Calculated properties

When OsHBr4Cl2 [P-1] is calculated with HSE06+D3, the mean nearest-neighbour distance of Cl is 2.271 Å.
When Cs2AgCoI5Cl [Cm] is calculated with HSE06, the mean nearest-neighbour distance of Cl is 2.281 Å and the mean nearest-neighbour distance of I is 2.644 Å.